crystal	symmetry	system	functional	remark	result
tetragonal intermetallic Ca$_{2}$MgAu	P4/mmm	point defect $\mathrm{V_{Mg}}^{0}$, 32-atom cell	r2SCAN+SOC	-	near-Fermi-level density of states (DOS, window half-width ≈ 0.4 eV) 0.631 states/eV per atom
Sc2TaNbGe2	P-4m2	-	vdW-DF-C09	-	near-Fermi-level density of states (DOS, window half-width ≈ 0.2 eV) 0.975 states/eV per atom
L12 MnPt$_{3}$(311)	Pm-3m	7.0 Å film	SevenNet-0 (machine-learned potential)	-	E$_{surf}$ 1.83 J/m2
tetragonal intermetallic MgPt$_{2}$Ni(100)	I4/mmm	5.9 Å film	r²SCAN	-	electron work function 4.64 eV
monoclinic iridium tin selenide IrSnSe$_{4}$	C2/m	2D form, 4 layers	r2SCAN+D3(BJ)	-	energy of cleavage 0.43 J/m2
Fr2Cs2CuBr3	Cmmm	-	PBEsol	-	electron band mass 0.52 m0
Sn2Ge2Si9C	Cm	-	PET-OMat-S (machine-learned potential)	-	polycrystalline shear modulus in the Voigt-Reuss-Hill approximation 46.56 GPa; Hill Young's modulus E$_{H}$ 115.9 GPa; highest Γ-point phonon frequency of the simulation cell 669.9 cm-1; Ge$_{4}$Si$_{9}$C–Sn$_{4}$Si$_{9}$C mixing energy (Cm endmembers as reference) 8.617 meV atom⁻¹; Poisson's ratio (Voigt–Reuss–Hill average) 0.244; longitudinal wave speed c$_{L}$ in a polycrystal 6.089 km s⁻¹
intermetallic MnCo$_{2}$Al	-	thin (110)-oriented layer, about 10 Å thick, with Sn for the outermost Al	HSE06	doubtful	electron work function 4.43 eV
TiHfCN	P4/mmm	(110) surface, 8.8 Å film	PET-OMAD-S (machine-learned potential)	-	E$_{surf}$ 1.65 J/m2
trigonal zirconium tin selenide ZrSn$_{2}$Se$_{6}$	P-3m1	point defect $\mathrm{P_{Se}}$ (site 3 of 3), 1 in 24	PET-OMat-S+D3(BJ) (machine-learned potential)	-	substitution energy E$_{sub}$ 1.60 eV
Na2AgCl3	I4/mmm	(100) surface, 7.8 Å film	N12-SX	doubtful: it includes the strain energy of another functional's geometry	E$_{surf}$ 0.29 J/m2
triclinic intermetallic Sr$_{2}$Pt$_{2}$InSn$_{3}$	P1	-	PBEsol	-	near-Fermi-level density of states (DOS, window half-width ≈ 0.4 eV) 0.368 states/eV per atom
monoclinic intermetallic PtZn$_{4}$Ag$_{4}$	Cm	-	HSE06	doubtful: the cell and its end members may not have kept one structure	PtZn$_{8}$–PtAg$_{8}$ mixing energy (I4/mmm endmembers as reference) -56.69 meV atom⁻¹
trigonal intermetallic CuAl$_{5}$	P-3m1	point defect $\mathrm{O_{i}}^{0}$, 24-atom cell, Cu-rich	SCAN	doubtful: it includes the strain energy of another functional's geometry	ΔE$_{f}$ -3.98 eV
trigonal lead cadmium tin sulfide PbCdSnS$_{3}$	P3m1	-	PBEsol	-	E$_{form}$ -0.52 eV atom⁻¹
Mg2Zn2S3Se	R3m	Al substituting for Zn (next to 4 S), 1 in 8	r²SCAN	-	lattice parameter a 3.972 angstrom; length of lattice vector c 38.71 angstrom; average of the 4 shortest interatomic distances from the doping site 2.315 angstrom; relative change in mean atomic volume 0.745 %
Mg2BN2Br	C2/c	(010) surface, 9.9 Å film	r²SCAN	-	ionisation energy 5.38 eV
tetragonal lead tin sulfide Pb$_{4}$SnS$_{5}$(100)	I4/m	4.6 Å film	LDA	doubtful: it includes the strain energy of another functional's geometry	E$_{surf}$ 0.52 J/m2
NbCr2Mn3Ru6	C2/m	-	BEEF-vdW	doubtful: it includes the strain energy of another functional's geometry	NbMnRu$_{2}$–CrMnRu$_{2}$ mixing energy (P4/mmm endmembers as reference) 6.800 meV atom⁻¹
monoclinic ThPo$_{2}$Br$_{2}$(001)	C2/m	13.5 Å film	HSE06	doubtful: the gap is so narrow that the bands may be crossed or inverted	theoretical band gap 0.04 eV
tetragonal barium lead ruthenium oxide Ba$_{2}$PbRuO$_{6}$	I4/m	point defect $\mathrm{Pb_{Ba}}^{0}$, 30-atom cell	PBEsol	-	near-Fermi-level density of states (DOS, window half-width ≈ 0.4 eV) 0.373 states/eV per atom; spin polarization around the Fermi energy 39.00 %; net μ$_{spin}$ per cell 6.535 Bohr magnetons; max. atomic spin moment m$_{s}$ 1.380 Bohr magnetons
rhombohedral hafnium vanadium carbide HfV$_{3}$C$_{4}$	R-3m	-	r2SCAN+SOC	doubtful: it includes the strain energy of another functional's geometry	E$_{form}$ -0.65 eV atom⁻¹
tetragonal Heusler MnRh$_{2}$Sb(100)	-	8.2 Å film	PBEsol+DMFT	-	largest paramagnetic-state d-shell local moment at long times 4.135 Bohr magnetons; maximum instantaneous local moment of a d shell 4.199 Bohr magnetons
orthorhombic zirconium titanium nitride ZrTiN	Pmmn	-	PBEsol	-	E$_{form}$ -1.36 eV atom⁻¹
tetragonal intermetallic MnFe$_{6}$Pt$_{3}$Ni$_{4}$	P4mm	-	PBEsol	-	E$_{form}$ -0.06 eV atom⁻¹
TiO$_{2}$-II	Pbcn	point defect $\mathrm{Sn_{Ti}}$, 1 in 8	HSE06	-	lattice parameter a 4.558 angstrom; unit-cell parameter b 5.527 angstrom; length of lattice vector c 4.919 angstrom; average of the 6 shortest interatomic distances from the doping site 2.046 angstrom; relative change in mean atomic volume 2.151 %
monoclinic intermetallic Ta$_{5}$Mo$_{2}$	C2/m	-	PET-OMat-S (machine-learned potential)	-	lowest zone-centre optic mode frequency (negative when imaginary) 89.48 cm-1
rhombohedral Si$_{4}$C(11-20)	R-3m	3.5 Å film	HSE06	-	electron work function 4.69 eV
tetragonal hafnium sulfide HfS$_{2}$	I4$_{1}$/amd	point defect $\mathrm{Sb_{S}}$, 1 in 16	r²SCAN	doubtful: it includes the strain energy of another functional's geometry	substitution energy E$_{sub}$ 3.66 eV
Zr5BSn3	P63/mcm	neutral Zr vacancy (17-fold site), 36-atom cell	WC	-	near-Fermi-level density of states (DOS, window half-width ≈ 0.4 eV) 0.661 states/eV per atom
tetragonal intermetallic TiNi$_{4}$Cu$_{3}$(100)	I4/mmm	9.1 Å film	r²SCAN	-	⟨d$_{NN}$⟩ 2.439 angstrom; film thickness (nucleus to nucleus) 7.436 angstrom; minimum atomic pair distance r$_{min}$ 2.367 angstrom
tetragonal intermetallic TaRh(101)	P4/mmm	9.1 Å film	MVS	doubtful: the cells may differ in a second way, such as a distortion that only some of them made, so their differences needn't come from the stated change	near-Fermi-level density of states (DOS, window half-width ≈ 0.2 eV) 0.824 states/eV per atom